Calculated properties

PBEsol predicts that LaFeGe (space group I41md) (remark: not the ground state) has an E_form of -0.36 eV per atom.